{"formula": "MnCs2F5", "sg": "P4/mmm", "case": "+1.5% biaxial strain in the (001) plane", "xc": "DFT (LDA)", "remark": "not the ground state", "largest single-site spin moment (m_max) [μB]": 3.547, "magneto-crystalline anisotropy energy per atom (positive values indicate an easy axis) [meV atom⁻¹]": 0.173, "MAE density (easy axis if positive) [MJ/m³]": 1.393, "orbital contribution to the magnetic moment of the most magnetic element [μB]": -0.024, "total energy per atom referenced to zero strain [meV atom⁻¹]": 0.843, "⟨σ∥⟩ (tension positive) [GPa]": 0.569}
{"formula": "Ni5Zn", "sg": "Cmmm", "case": "+3% uniaxial strain along [100]", "xc": "DFT-r2SCAN", "theoretical band-gap energy [eV]": 0.00}
{"formula": "RuGaO4", "sg": "P21/c", "xc": "MACE-MPA-0 (machine-learned potential)", "volume per atom [Å³/atom]": 10.7}
{"formula": "Ga3Co4Ta", "sg": "I4/mmm", "xc": "rSCAN", "remark": "doubtful: it includes the strain energy of another functional's geometry", "enthalpy of formation [eV per atom]": -0.29}
{"formula": "Cd3Mg2Ba", "sg": "P4/mmm", "xc": "DFT-PBEsol", "remark": "without LO-TO splitting", "highest Γ-point phonon frequency [cm^-1]": 197}
{"formula": "SnPb2MgS4", "sg": "C2/m", "xc": "PET-OMat-S (machine-learned potential)", "G_VRH [GPa]": 27.63, "polycrystalline Young's modulus (Hill) [GPa]": 70.53, "Hill-averaged Poisson ratio": 0.276, "polycrystalline P-wave velocity [km s⁻¹]": 3.906, "vt (polycrystal) [km s⁻¹]": 2.172, "elastic-constant Debye temperature TD [K]": 248.6}
{"formula": "Co5Ge", "sg": "P-3m1", "case": "at 10 GPa", "xc": "DFT-PBEsol", "magnetic moment [μ_B/atom]": 1.09}
{"formula": "BaKSb", "sg": "P-62m", "xc": "PET-OMat-S (machine-learned potential)", "incompressibility [GPa]": 22}
{"formula": "Fe2CrCSn", "sg": "P4/mmm", "case": "-1% biaxial strain in the (001) plane", "xc": "MGGAC", "D(E) averaged from about 0.2 eV below to about 0.2 eV above EF [states/eV per atom]": 0.667, "spin polarisation of the electronic states near the Fermi level [%]": -42.59, "largest single-site spin moment (m_max) [μB]": 2.155}
{"formula": "Sc2GeTe", "sg": "I-42d", "xc": "r2SCANh", "theoretical band-gap energy [eV]": 1.16}
{"formula": "V6SnGe", "sg": "Pm-3", "xc": "DFT-HSE06", "theoretical band-gap energy [eV]": 0.00}
{"formula": "WHfN", "sg": "P4/nmm", "xc": "DFT-HSE06", "elastic tensor component C33 [GPa]": 492.0, "elastic tensor component C44 [GPa]": 146.5, "Hill-averaged Poisson ratio": 0.263, "polycrystalline P-wave velocity [km s⁻¹]": 5.655, "vt (polycrystal) [km s⁻¹]": 3.206, "elastic-constant Debye temperature TD [K]": 449.3}